HfZr2O6 (P21/c, No. 14) by HSE06 -> calculated E_g^dir 5.34 eV
Lu2Ti2O5Se2 (I4/mmm, No. 139) by HSE06 -> calculated E_g^dir 1.25 eV
CaSc2F8 (C2/m) by HSE06 -> calculated E_g^dir 8.24 eV
BeGa2Se4 (I-4, No. 82) by HSE06 -> calculated E_g^dir 2.70 eV
BeCO3 (P21, No. 4) by HSE06 -> calculated E_g^dir 7.12 eV, mass density 2.49 g/cm3
Cs2GaAlH4 (P21/m) by HSE06 -> calculated E_g^dir 1.40 eV
BaCoH7 (Imm2, No. 44) by r²SCAN -> calculated E_g^dir 2.65 eV
Rb2HgPtCl6 (I4/mmm, No. 139) by r²SCAN -> calculated E_g^dir 1.58 eV
antifluorite Mg2Sn (Fm-3m, No. 225) by HSE06 -> calculated E_g^dir 2.10 eV; vs measured: smallest direct gap 1.2 eV
CsRbCrO4 (C2/m, No. 12) by HSE06 -> calculated E_g^dir 4.61 eV
LaYSc2O6 (Pmc21, No. 26) by HSE06 -> calculated E_g^dir 6.05 eV
K2HgGeO4 (I-4) by r²SCANh -> calculated E_g^dir 2.82 eV, mass density 5.19 g/cm3, decomposition energy ΔE_d (compound minus competing phases) 27 meV per atom
K2Na3Cd5O5F5 (Pmm2) by HSE06 -> calculated E_g^dir 1.61 eV
NaSnP (P63mc) by HSE06 -> calculated E_g^dir 1.70 eV
Li6ZnO4 (P42/nmc, No. 137) by HSE06 -> calculated E_g^dir 5.50 eV
Tl3ZnBr5 (Pnma) by HSE06 -> calculated E_g^dir 4.11 eV
BeFeAlO4 (Imma, No. 74) by r²SCAN+U -> calculated E_g^dir 1.64 eV
Ca2HIO6 (P1, No. 1) by r²SCAN -> calculated E_g^dir 3.35 eV
Mg2NBr (R-3m, No. 166) by HSE06 -> calculated E_g^dir 3.35 eV
RbAgHgTe2 (I-4m2) by HSE06 -> calculated E_g^dir 1.06 eV
Na2PdH6 (Fm-3m, No. 225) by HSE06 -> calculated E_g^dir 4.69 eV
CaEuZr2O6 (Pmn21, No. 31) by r²SCAN -> calculated E_g^dir 0.56 eV
Cs2ZnSn (I4/m) by HSE06 -> calculated E_g^dir 0.20 eV
Rb2NdScSe4 (R3m, No. 160) by HSE06 (remark: 4f levels left out) -> calculated E_g^dir 3.02 eV